[r²SCAN+rVV10] monoclinic BiK3Br6 (P21/c): DOS-weighted average of E − E_VBM over occupied Br 4p states = -1.10 eV
[r²SCAN] Ag4Au4Bi (I4/mmm): ΔHf = 0.01 eV atom⁻¹